First-principles data

formula, symmetry, system, measured, functional, remark, result
HgZn3Te4, "Pmn21, #31", -, -, DFT-HSE06, -, calculated maximum bandgap in the neighbourhood of the Fermi energy 1.573 eV; calculated energy gap between occupied and unoccupied states 1.573 eV
W3Mo2S5Se5, Cm, "neutral S-on-Se antisite (site 2 of 5), 30-atom cell", -, revM11, -, calculated maximum bandgap in the neighbourhood of the Fermi energy 5.582 eV; calculated energy gap between occupied and unoccupied states 5.582 eV
ScAlO3 perovskite, Pnma, -, -, GW (G0W0 from r2SCAN), -, calculated maximum bandgap in the neighbourhood of the Fermi energy 7.378 eV; calculated energy gap between occupied and unoccupied states 7.378 eV
Ca4Bi2O, I4/mmm, "S substituting for O, 1 in 5", -, HSEsol+SOC, -, calculated maximum bandgap in the neighbourhood of the Fermi energy 0.900 eV; calculated energy gap between occupied and unoccupied states 0.900 eV
HfS3, P21/m, "Ir substituting for Hf, 25% Ir", "undoped HfS3 (ZrSe3 type, P21/m): optical gap 2.8 eV (optical absorption)", HSE06+D3(BJ), doubtful, calculated maximum bandgap in the neighbourhood of the Fermi energy 0.994 eV
PNF2, Cmc21, "Ge substituting for P, 1 in 8", -, TPSSh, -, calculated maximum bandgap in the neighbourhood of the Fermi energy 5.098 eV; calculated energy gap between occupied and unoccupied states 1.129 eV; total magnetic moment per cell 1 μ_B; maximum spin magnetic moment on a single atom 0.555 μ_B
cotunnite HfO2, -, "Ti replacing Hf (Ti_Hf), 1/16 substitution", undoped HfO2 (amorphous): band gap 5.7 eV (electron energy loss spectroscopy), DFT-HSE06, -, calculated maximum bandgap in the neighbourhood of the Fermi energy 4.295 eV; calculated energy gap between occupied and unoccupied states 4.295 eV
MnGeCl4, "C2/m, #12", "neutral H interstitial defect (H_i), 36-atom supercell", -, DD-r2SCANH, -, calculated maximum bandgap in the neighbourhood of the Fermi energy 4.066 eV; calculated energy gap between occupied and unoccupied states 0.885 eV; total magnetic moment per cell 29 μ_B; maximum spin magnetic moment on a single atom 4.594 μ_B